| formula | symmetry | system | theory | cell volume per atom [Å³/atom] |
|---|---|---|---|---|
| MoTi3Si2 | Fmm2, #42 | under uniaxial strain of +2% in the [010] direction | MS-B86bl | 15.3 |
| ZnV4GeC2 | P-6m2, #187 | - | DFT (r2SCAN) | 11.8 |